compound & symmetry & case & theory & result & experiment \\
\hline
Ca7PbZn24O32 & P1 & - & B3LYP & formation energy from the elements -1.91 eV/atom & - \\
berndtite (SnS$_{2}$) & P-3m1 & - & vdW-DF-cx & volume per atom 22.7 Å3/atom & - \\
IrO$_{2}$ & P4$_{2}$/mnm & - & PBEsol & formation energy from the elements -0.88 eV/atom & formation enthalpy -241.5 kJ/mol, or -0.8343 eV/atom (298 K) \\
Zn$_{7}$Sb$_{2}$O$_{12}$ & C2/c & - & r²SCAN & ρ 6.23 g/cm^3; decomposition energy ΔE$_{d}$ (compound minus competing phases) 17 meV per atom; atomisation energy per atom 3.97 eV/atom & - \\
Fe$_{5}$Sn & C2/m & (101) face & r²SCAN & E$_{surf}$ 1.95 J/m^2 & - \\
Ca$_{3}$Rh$_{2}$P$_{2}$ & Pbcm & - & r²SCAN & formation energy from the elements -1.10 eV/atom & - \\
Fe$_{3}$Ir$_{2}$ & I4/mmm & - & r²SCAN & K$_{0}$ 228 GPa & - \\
CaYMg$_{6}$ & P4/mmm & - & r²SCAN & formation energy from the elements -0.08 eV/atom & - \\